Calculated properties

DFT-r2SCAN gives Y2FeZn (space group P4/mmm) a site moments (Y) of -0.20 μB, a site moments (Fe) of 2.75 μB and a site moments (Zn) of -0.04 μB.
DFT-r2SCAN gives SrPtOsO6 (space group P312) a site moments (Os) of 0.85 μB.
DFT-r2SCAN gives AuNi2Rh (space group P4/mmm, No. 123) a site moments (Ni) of 0.87 μB and a site moments (Rh) of 0.97 μB.
DFT-r2SCAN gives Ni3VSeS3 (space group R3m) a site moments (Ni) of 0.76 μB, a site moments (Se) of 0.10 μB and a site moments (S) of 0.09 μB.